First-principles data

Formula  Symmetry  System  Method  Remark  Specific surface energy [J m-2]
RaO (radium oxide)  P63/mmc, hexagonal  (11-20) surface plane, 3.9 Å film  r²SCAN  -  0.3
RuZr3O  Cmcm, orthorhombic  (110) surface plane, 9.4 Å film  HSE  doubtful: it includes the strain energy of another functional's geometry  2.0
TlHF2  I4/mcm, tetragonal  (100) surface plane, 5.9 Å film  HSE  -  0.1
PtRu5  P-6m2, hexagonal  (11-20) surface plane, 8.1 Å film  PET-OMAD-S (machine-learned potential)  -  3.4
SrAu2SnS4  I222  (010) surface, 15.2 Å film  r²SCAN  -  0.4
Cu5Pt2  C2/c, monoclinic  (001) surface plane, 6.8 Å film  HSE  doubtful: it includes the strain energy of another functional's geometry  1.8
Be2MgTe3  Cc, monoclinic  (010) surface plane, 18.9 Å film  PBEsol+D3(BJ)  doubtful: it includes the strain energy of another functional's geometry  0.7
Nb2NiAl3  P63/mmc  (10-10) surface, 13.3 Å film  r²SCAN  -  2.3
SnAuSc  P63mc, hexagonal  (10-10) surface plane, 11.8 Å film  HSE  doubtful: it includes the strain energy of another functional's geometry  1.4
PbSe2  Pa-3  (110) surface, 7.6 Å film  TM  doubtful: it includes the strain energy of another functional's geometry  0.4
Cu8Ag  R-3, rhombohedral  (0001) surface plane, 12.5 Å film  r2SCAN+D4  -  1.9
LiBC (lithium borocarbide)  P63/mmc, hexagonal  (11-20) surface plane, 6.9 Å film  GGA-PBEsol  -  3.0